Calculated properties

Formula & Space group & System & Method & Remark & Result \\
\hline
alpha-Al2O3 & R-3c & Bi on Al's site, charge -1, spin 1/2, about C3 symmetry, nucleus: O with 4 Al at 1.88 to 2.00 Å, 2.95 Å from the atom with the most spin, mean of 3 alike & DD-PBE0 on HSE06 geometries & - & ¹⁷O A$_{iso}$ -53.4 MHz; ¹⁷O dipolar hyperfine coupling T (A∥ = a$_{iso}$ + 2T) -5.38 MHz; eQV_zz/h at the ¹⁷O nucleus 2.34 MHz; local spin population from Voronoi analysis 0.059 electrons \\
m-hafnium oxide & - & substitutional S on the O site paired with substitutional Si on the Hf site, charge -1, spin 1/2, on the O site with 4 Hf at a mean 2.20 Å, about C1 symmetry, nucleus: O with 4 Hf at 2.13 to 2.34 Å, 5.01 Å from the atom with the most spin & r2SCAN on HSE06 geometries & this charge is never the stable one; in a test radical the isotropic part was over 25% off the all-electron value & ¹⁷O A$_{iso}$ -8.41 MHz; ¹⁷O dipolar hyperfine coupling T (A∥ = a$_{iso}$ + 2T) -1.73 MHz \\
monoclinic zirconia & - & substitutional Ca on the Zr site paired with substitutional Ta on the Zr site, charge 0, spin 1/2, about C1 symmetry, nucleus: O with 2 Zr at 2.01 Å and 1 Ca at 2.31 Å, 2.89 Å from the atom with the most spin & DD-PBE0 on HSE06 geometries & this charge is never the stable one & ¹⁷O A$_{iso}$ -3.12 MHz; ¹⁷O dipolar hyperfine coupling T (A∥ = a$_{iso}$ + 2T) -4.38 MHz; eQV_zz/h at the ¹⁷O nucleus 1.34 MHz; local spin population from Voronoi analysis 0.024 electrons \\
ordered Hf$_{0.5}$Zr$_{0.5}$O$_{2}$ & No. 7 & substitutional Cr on the Hf site, polar orthorhombic phase, Hf and Zr in alternate (001) planes, charge -1, spin 3/2, about C1 symmetry, nucleus: O with 2 Zr at 2.08 to 2.21 Å, 1 Cr at 2.21 Å and 1 Hf at 2.24 Å, 2.21 Å from the atom with the most spin & PBEsol on HSE06 geometries & - & ¹⁷O A$_{iso}$ -2.53 MHz; ¹⁷O dipolar hyperfine coupling T (A∥ = a$_{iso}$ + 2T) -0.77 MHz; eQV_zz/h at the ¹⁷O nucleus -1.74 MHz; local spin population from Voronoi analysis 0.019 electrons \\
β-gallium oxide & - & substitutional Mg on the Ga site paired with substitutional Mg on the Ga site, charge +1, spin 3/2, on the Ga site with 6 O at a mean 2.00 Å and the Ga site with 6 O at a mean 2.00 Å, about C1 symmetry, nucleus: O with 2 Ga at 1.91 to 2.12 Å and 1 Mg at 2.15 Å, with the most spin & DFT-HSE06 & - & ¹⁷O A$_{iso}$ -17.2 MHz; ¹⁷O dipolar hyperfine coupling T (A∥ = a$_{iso}$ + 2T) -43.4 MHz; eQV_zz/h at the ¹⁷O nucleus -14.2 MHz; η 0.40; local spin population from Voronoi analysis 0.885 electrons; PAW-sphere s spin population of the atom 0.013 electrons \\